Computed values

Task: estimate the SG4 result for Fr₂H₃Rb (space group I4/mmm) (-3% (100) biaxial strain, out-of-plane dimension fixed) (remark: without LO-TO splitting).
Answer: top zone-centre optical mode 672 cm⁻¹

Q: What does rVV10 give for CdF₄In₂ (space group I4/mmm) ((001)-plane biaxial strain: +2.4%) (remark: without LO-TO splitting)?
A: The top zone-centre optical mode is 341 cm⁻¹.

Q: What does HSE06 give for GaGeKS₃Se (space group P1) (remark: without LO-TO splitting)?
A: The top zone-centre optical mode is 393 cm⁻¹.

Q: What does r2SCAN give for Cu₂LaO₂ScTe₂ (space group P4mm) (fixed YScCu₂O₂Te₂ cell) (remark: without LO-TO splitting)?
A: The top zone-centre optical mode is 483 cm⁻¹.